First-principles data

Crystal, System, Functional, Remark, Result
"Si(100)(2×1)-H, one H atop each dimer atom", "etch step Br2(g) → Br (on its neighbour Si) + Br (on the site's own Si), with the surface's Si-Si parted (the first reaction of Br2 near the Si-Si back bond of (*Si)2(*SiH)SiH), simulation cell with a 1.18 nm² cross-section parallel to the surface", transition-state theory on rev-vdW-DF2//r2SCAN+rVV10, r2SCAN+rVV10 missed its lab check on barriers; another bond may react more easily, "log10 of the rate of crossing the barrier in s⁻¹ (from the gas at 1 Torr, per free site, 25 °C) 1.9; log10 of the rate of crossing the barrier in s⁻¹ (from the gas at 1 Torr, per free site, 250 °C) 2.1; log10 of the rate of crossing the barrier in s⁻¹ (from the gas at 1 Torr, per free site, 600 °C) 2.3; log10 of the rate constant of crossing the barrier in s⁻¹ (from the adsorbed state, 25 °C) 6.2; log10 of the rate constant of crossing the barrier in s⁻¹ (from the adsorbed state, 250 °C) 8.9; log10 of the rate constant of crossing the barrier in s⁻¹ (from the adsorbed state, 600 °C) 10.3"
α-cristobalite SiO2(101) with single silanols (one OH per surface Si) at 4.9 per nm², "reaction O-MoCl4* + H2O → O-MoCl3(OH)* + HCl (co-reactant's ligand exchange; following O-H* + MoCl5 → O-MoCl4* + HCl; the grafted Mo is bonded to one O of the surface), cell cross-section 1.63 nm² parallel to the surface", transition-state theory on RPBE//r2SCAN+rVV10, r2SCAN+rVV10 missed its lab check on barriers; a lower path may exist; the products lie above the transition state, "log10 of the rate of crossing the barrier in s⁻¹ (from the gas at 1 Torr, per free site, 200 °C) -3.7; log10 of the rate of crossing the barrier in s⁻¹ (from the gas at 1 Torr, per free site, 300 °C) -2.9; log10 of the rate of crossing the barrier in s⁻¹ (from the gas at 1 Torr, per free site, 400 °C) -2.3; log10 of the rate constant of crossing the barrier in s⁻¹ (from the adsorbed state, 100 °C) 2.6; log10 of the rate constant of crossing the barrier in s⁻¹ (from the adsorbed state, 200 °C) 4.7; log10 of the rate constant of crossing the barrier in s⁻¹ (from the adsorbed state, 300 °C) 6.0"